Within HSE06-D3(BJ)//r2SCAN+rVV10, the reaction Zr* + 4 F* + NMe3(g) → Zr vacancy + ZrF4(NMe3)(g) at a top Zr atom (originally bonded to 6 F) on β-ZrF₄ (100) surface (1.54 nm² cell) (remark: not checked against measurements) is found to have a net reaction energy per atom removed of 1.99 eV.